Relaxed structures from a DFT study of hexafluorobutadiene adsorbed on Si0.5Ge0.5(100)-(2×1), with one Cl on each dimer atom

They can include metastable forms and reference structures, such as a clean host or a free molecule. Learned potentials proposed many of the starting structures, and made any amorphous part.

A slab (C4Cl8F6Ge28H16Si28), relaxed in r2SCAN+rVV10 with the first 32 atoms held:
90
Lattice="11.0667 0 0 0 11.0667 0 0 0 32" pbc="T T F"
H 3.596 0.844 5.008
H 9.13 0.837 5.006
H 4.705 1.918 5.013
H 10.255 1.961 5.027
H 0.814 3.579 5.035
H 6.37 3.603 5.013
H 1.926 4.693 5.019
H 7.489 4.716 5.039
H 9.122 6.337 5.039
H 3.593 6.367 5
H 4.722 7.495 5.027
H 10.248 7.492 5.04
H 0.82 9.111 5.042
H 6.348 9.117 5.04
H 1.931 10.231 5.012
H 7.464 10.232 5.009
Ge 2.767 0 5.954
Ge 8.3 0 5.954
Si 0 2.767 5.954
Ge 5.533 2.767 5.954
Ge 2.767 5.533 5.954
Si 8.3 5.533 5.954
Si 0 8.3 5.954
Si 5.533 8.3 5.954
Si 1.383 1.383 7.337
Ge 6.917 1.383 7.337
Si 4.15 4.15 7.337
Ge 9.683 4.15 7.337
Si 1.383 6.917 7.337
Si 6.917 6.917 7.337
Ge 4.15 9.683 7.337
Ge 9.683 9.683 7.337
Si 2.725 2.805 8.668
Si 0.047 5.514 8.697
Ge 5.536 5.533 8.717
Ge 2.753 8.28 8.735
Si 8.259 8.3 8.682
Si 5.547 11.047 8.709
Ge 0.001 0.043 8.757
Ge 8.331 2.743 8.779
Ge 4.116 1.383 9.984
Ge 9.66 6.895 9.988
Si 1.366 4.127 10.12
Si 6.937 4.163 10.061
Si 1.4 9.701 10.059
Si 9.714 1.401 10.215
Ge 4.162 6.922 10.209
Ge 6.903 9.664 10.156
Ge 5.537 2.774 11.367
Si 8.28 5.538 11.376
Ge 11.055 8.319 11.366
Si 2.772 11.056 11.371
Si 0.033 2.769 11.564
Ge 2.728 5.492 11.593
Si 5.537 8.305 11.63
Ge 8.335 11.062 11.61
Si 1.437 1.299 12.814
Si 6.968 6.843 12.847
Si 4.104 9.768 12.846
Ge 6.832 1.416 12.925
Ge 4.22 4.098 12.935
Ge 9.652 4.227 12.866
Ge 1.294 6.963 12.924
Si 9.77 9.628 12.889
Si 5.014 0.446 14.127
Ge 3.268 2.181 14.112
Ge 7.762 3.319 14.139
Si 6.04 5.091 14.128
Ge 8.81 7.782 14.084
Ge 2.245 8.884 14.091
Si 0.48 10.612 14.062
Si 10.546 6.036 14.153
Cl 11.046 0.102 15.969
Cl 5.551 5.625 16.042
Cl 5.499 11.005 16.047
Cl 2.711 2.68 16.14
Cl 11.003 5.538 16.081
Cl 8.225 8.325 16.098
Cl 2.753 8.422 16.145
Cl 8.279 2.815 16.176
F 10.955 8.352 18
F 7.614 10.847 18.522
F 9.962 1.081 18.727
C 0.502 9.043 18.928
C 8.691 10.249 18.965
C 9.885 10.837 19.047
F 1.592 8.452 19.346
F 8.463 9.002 19.297
C 0.048 10.198 19.42
F 0.798 10.829 20.345

A slab (C4Cl8F6Ge28H16Si28), relaxed in r2SCAN+rVV10 with the first 32 atoms held:
90
Lattice="11.0667 0 0 0 11.0667 0 0 0 32" pbc="T T F"
H 3.596 0.844 5.008
H 9.13 0.837 5.006
H 4.705 1.918 5.013
H 10.255 1.961 5.027
H 0.814 3.579 5.035
H 6.37 3.603 5.013
H 1.926 4.693 5.019
H 7.489 4.716 5.039
H 9.122 6.337 5.039
H 3.593 6.367 5
H 4.722 7.495 5.027
H 10.248 7.492 5.04
H 0.82 9.111 5.042
H 6.348 9.117 5.04
H 1.931 10.231 5.012
H 7.464 10.232 5.009
Ge 2.767 0 5.954
Ge 8.3 0 5.954
Si 0 2.767 5.954
Ge 5.533 2.767 5.954
Ge 2.767 5.533 5.954
Si 8.3 5.533 5.954
Si 0 8.3 5.954
Si 5.533 8.3 5.954
Si 1.383 1.383 7.337
Ge 6.917 1.383 7.337
Si 4.15 4.15 7.337
Ge 9.683 4.15 7.337
Si 1.383 6.917 7.337
Si 6.917 6.917 7.337
Ge 4.15 9.683 7.337
Ge 9.683 9.683 7.337
Si 2.725 2.805 8.668
Si 0.047 5.513 8.698
Ge 5.537 5.533 8.717
Ge 2.754 8.28 8.734
Si 8.259 8.3 8.682
Si 5.545 11.048 8.71
Ge 0.001 0.043 8.756
Ge 8.331 2.743 8.779
Ge 4.114 1.384 9.988
Ge 9.661 6.896 9.988
Si 1.366 4.126 10.122
Si 6.937 4.163 10.061
Si 1.401 9.702 10.057
Si 9.715 1.401 10.215
Ge 4.163 6.921 10.208
Ge 6.904 9.664 10.156
Ge 5.537 2.777 11.369
Si 8.281 5.537 11.375
Ge 11.058 8.32 11.363
Si 2.768 11.056 11.375
Si 0.034 2.765 11.567
Ge 2.73 5.491 11.592
Si 5.536 8.306 11.628
Ge 8.338 11.061 11.61
Si 1.433 1.295 12.826
Si 6.967 6.843 12.843
Si 4.101 9.766 12.845
Ge 6.834 1.415 12.924
Ge 4.22 4.101 12.938
Ge 9.652 4.225 12.867
Ge 1.297 6.965 12.921
Si 9.776 9.63 12.887
Si 5.013 0.446 14.12
Ge 3.269 2.182 14.112
Ge 7.758 3.322 14.137
Si 6.04 5.097 14.131
Si 10.548 6.037 14.146
Ge 8.815 7.78 14.07
Ge 2.249 8.879 14.099
Si 0.48 10.606 14.081
Cl 11.038 0.064 15.995
Cl 5.574 5.646 16.045
Cl 5.495 10.998 16.043
Cl 2.723 2.679 16.144
Cl 10.995 5.55 16.081
Cl 8.26 8.343 16.088
Cl 2.77 8.401 16.14
Cl 8.258 2.825 16.184
F 5.481 8.212 18.216
F 8.598 10.702 18.34
F 7.547 6.644 18.943
C 6.522 8.736 18.898
C 7.452 11.022 18.888
C 6.474 10.151 19.142
F 7.385 1.229 19.181
C 7.503 7.911 19.265
F 5.323 10.631 19.657
F 8.55 8.282 19.961

A slab (C4Cl8F6Ge28H16Si28), relaxed in r2SCAN+rVV10 with the first 32 atoms held:
90
Lattice="11.0667 0 0 0 11.0667 0 0 0 32" pbc="T T F"
H 3.596 0.844 5.008
H 9.13 0.837 5.006
H 4.705 1.918 5.013
H 10.255 1.961 5.027
H 0.814 3.579 5.035
H 6.37 3.603 5.013
H 1.926 4.693 5.019
H 7.489 4.716 5.039
H 9.122 6.337 5.039
H 3.593 6.367 5
H 4.722 7.495 5.027
H 10.248 7.492 5.04
H 0.82 9.111 5.042
H 6.348 9.117 5.04
H 1.931 10.231 5.012
H 7.464 10.232 5.009
Ge 2.767 0 5.954
Ge 8.3 0 5.954
Si 0 2.767 5.954
Ge 5.533 2.767 5.954
Ge 2.767 5.533 5.954
Si 8.3 5.533 5.954
Si 0 8.3 5.954
Si 5.533 8.3 5.954
Si 1.383 1.383 7.337
Ge 6.917 1.383 7.337
Si 4.15 4.15 7.337
Ge 9.683 4.15 7.337
Si 1.383 6.917 7.337
Si 6.917 6.917 7.337
Ge 4.15 9.683 7.337
Ge 9.683 9.683 7.337
Si 2.725 2.804 8.668
Si 0.047 5.513 8.696
Ge 5.536 5.533 8.717
Ge 2.752 8.281 8.735
Si 8.258 8.302 8.682
Si 5.546 11.048 8.709
Ge 0.001 0.044 8.757
Ge 8.331 2.743 8.779
Ge 4.114 1.381 9.987
Ge 9.662 6.898 9.985
Si 1.365 4.125 10.12
Si 6.937 4.163 10.061
Si 1.4 9.701 10.059
Si 9.713 1.4 10.216
Ge 4.163 6.924 10.208
Ge 6.904 9.666 10.156
Ge 5.538 2.772 11.368
Si 8.283 5.541 11.37
Ge 11.053 8.322 11.365
Si 2.769 11.054 11.377
Si 0.033 2.765 11.565
Ge 2.726 5.494 11.586
Si 5.536 8.31 11.628
Ge 8.337 11.061 11.616
Si 1.432 1.293 12.822
Si 6.973 6.849 12.837
Ge 6.831 1.415 12.932
Ge 4.216 4.1 12.926
Ge 9.654 4.23 12.86
Ge 1.294 6.965 12.917
Si 9.774 9.628 12.897
Si 4.102 9.768 12.852
Si 5.01 0.449 14.134
Ge 3.264 2.187 14.106
Ge 7.759 3.33 14.129
Si 6.037 5.099 14.106
Si 10.548 6.036 14.147
Ge 8.812 7.779 14.088
Ge 2.25 8.873 14.101
Si 0.482 10.605 14.083
Cl 11.047 0.069 15.996
Cl 5.553 5.659 16.014
Cl 2.677 2.7 16.126
Cl 11.014 5.542 16.074
Cl 8.252 8.313 16.107
Cl 2.762 8.365 16.139
Cl 5.486 11.008 16.057
Cl 8.274 2.873 16.181
F 5.399 2.803 18.008
F 2.047 5.287 18.531
F 4.393 6.592 18.75
C 6.004 3.49 18.945
C 3.124 4.69 18.976
C 4.316 5.28 19.064
F 2.897 3.44 19.301
F 7.091 2.897 19.368
C 5.545 4.64 19.441
F 6.288 5.267 20.376

A slab (C4Cl8F6Ge28H16Si28), relaxed in r2SCAN+rVV10 with the first 32 atoms held:
90
Lattice="11.0667 0 0 0 11.0667 0 0 0 32" pbc="T T F"
H 3.596 0.844 5.008
H 9.13 0.837 5.006
H 4.705 1.918 5.013
H 10.255 1.961 5.027
H 0.814 3.579 5.035
H 6.37 3.603 5.013
H 1.926 4.693 5.019
H 7.489 4.716 5.039
H 9.122 6.337 5.039
H 3.593 6.367 5
H 4.722 7.495 5.027
H 10.248 7.492 5.04
H 0.82 9.111 5.042
H 6.348 9.117 5.04
H 1.931 10.231 5.012
H 7.464 10.232 5.009
Ge 2.767 0 5.954
Ge 8.3 0 5.954
Si 0 2.767 5.954
Ge 5.533 2.767 5.954
Ge 2.767 5.533 5.954
Si 8.3 5.533 5.954
Si 0 8.3 5.954
Si 5.533 8.3 5.954
Si 1.383 1.383 7.337
Ge 6.917 1.383 7.337
Si 4.15 4.15 7.337
Ge 9.683 4.15 7.337
Si 1.383 6.917 7.337
Si 6.917 6.917 7.337
Ge 4.15 9.683 7.337
Ge 9.683 9.683 7.337
Si 2.725 2.804 8.668
Si 0.047 5.514 8.696
Ge 5.537 5.533 8.717
Ge 2.753 8.28 8.735
Si 8.258 8.302 8.682
Si 5.546 11.048 8.709
Ge 0.001 0.044 8.757
Ge 8.331 2.743 8.778
Ge 4.114 1.383 9.987
Ge 9.659 6.897 9.986
Si 1.366 4.128 10.12
Si 6.936 4.162 10.06
Si 1.401 9.702 10.058
Si 9.714 1.401 10.214
Ge 4.162 6.922 10.208
Ge 6.902 9.665 10.156
Ge 5.537 2.774 11.368
Si 8.28 5.538 11.372
Ge 11.055 8.321 11.362
Si 2.771 11.055 11.375
Si 0.033 2.768 11.563
Ge 2.728 5.492 11.591
Si 5.534 8.308 11.629
Ge 8.334 11.064 11.61
Si 1.436 1.3 12.817
Si 6.966 6.844 12.84
Ge 6.832 1.416 12.929
Ge 4.218 4.098 12.934
Ge 9.651 4.227 12.862
Ge 1.295 6.965 12.919
Si 9.771 9.631 12.885
Si 4.102 9.768 12.852
Si 5.015 0.445 14.133
Ge 3.268 2.181 14.114
Ge 7.761 3.324 14.137
Si 6.038 5.095 14.122
Si 10.547 6.036 14.145
Ge 8.813 7.779 14.071
Ge 2.24 8.885 14.096
Si 0.475 10.615 14.067
Cl 11.038 0.095 15.977
Cl 5.552 5.639 16.035
Cl 5.503 10.996 16.049
Cl 2.709 2.685 16.141
Cl 11 5.548 16.078
Cl 8.255 8.328 16.091
Cl 8.274 2.84 16.178
Cl 2.71 8.42 16.158
F 8.213 0.073 18.006
F 10.486 7.904 18.564
C 8.663 10.161 18.82
F 6.512 9.271 18.941
C 10.882 9.09 18.953
C 10.076 10.146 19.072
F 1.091 9.117 19.242
C 7.775 9.284 19.289
F 10.631 0.257 19.428
F 8.068 8.311 20.117

A slab (C4Cl8F6Ge28H16Si28), relaxed in r2SCAN+rVV10 with the first 32 atoms held:
90
Lattice="11.0667 0 0 0 11.0667 0 0 0 32" pbc="T T F"
H 3.596 0.844 5.008
H 9.13 0.837 5.006
H 4.705 1.918 5.013
H 10.255 1.961 5.027
H 0.814 3.579 5.035
H 6.37 3.603 5.013
H 1.926 4.693 5.019
H 7.489 4.716 5.039
H 9.122 6.337 5.039
H 3.593 6.367 5
H 4.722 7.495 5.027
H 10.248 7.492 5.04
H 0.82 9.111 5.042
H 6.348 9.117 5.04
H 1.931 10.231 5.012
H 7.464 10.232 5.009
Ge 2.767 0 5.954
Ge 8.3 0 5.954
Si 0 2.767 5.954
Ge 5.533 2.767 5.954
Ge 2.767 5.533 5.954
Si 8.3 5.533 5.954
Si 0 8.3 5.954
Si 5.533 8.3 5.954
Si 1.383 1.383 7.337
Ge 6.917 1.383 7.337
Si 4.15 4.15 7.337
Ge 9.683 4.15 7.337
Si 1.383 6.917 7.337
Si 6.917 6.917 7.337
Ge 4.15 9.683 7.337
Ge 9.683 9.683 7.337
Si 2.723 2.804 8.668
Si 0.054 5.505 8.693
Ge 5.538 5.532 8.718
Ge 2.752 8.28 8.737
Si 8.26 8.301 8.679
Si 5.54 11.053 8.707
Ge 11.065 0.046 8.76
Ge 8.335 2.743 8.781
Ge 4.108 1.386 9.991
Ge 9.668 6.891 9.97
Si 1.363 4.116 10.129
Si 6.943 4.165 10.062
Si 1.399 9.705 10.06
Ge 6.904 9.673 10.143
Si 9.72 1.409 10.227
Ge 4.153 6.912 10.211
Si 2.754 0.001 11.384
Ge 5.535 2.782 11.364
Si 8.301 5.539 11.365
Ge 11.06 8.305 11.352
Ge 8.327 0.006 11.606
Si 0.041 2.764 11.6
Ge 2.728 5.467 11.602
Si 5.533 8.316 11.602
Si 6.966 6.853 12.794
Si 4.101 9.77 12.823
Si 1.442 1.293 12.88
Ge 6.817 1.425 12.924
Ge 9.653 4.233 12.891
Ge 1.288 6.94 12.919
Si 9.764 9.621 12.855
Ge 4.209 4.063 12.953
Si 5.017 0.419 14.134
Ge 7.731 3.347 14.127
Si 6.029 5.135 14.091
Ge 8.786 7.798 14.054
Ge 2.264 8.85 14.064
Si 0.48 10.547 14.055
Ge 3.262 2.17 14.198
Si 10.519 6.072 14.162
F 0.484 2.872 15.412
F 2.815 4.429 15.679
Cl 5.666 10.767 15.939
C 2.75 3.063 16.008
Cl 5.655 5.878 15.959
Cl 11.002 10.856 16.012
Cl 8.278 8.342 16.085
Cl 2.767 8.398 16.122
Cl 8.215 2.882 16.179
Cl 10.889 5.771 16.154
C 1.375 2.76 16.431
F 5.057 2.859 16.415
C 3.853 2.792 17.033
F 3.725 1.545 17.507
C 0.856 2.454 17.622
F 10.647 2.252 17.802
Cl 3.888 3.957 18.364
F 1.523 2.283 18.729
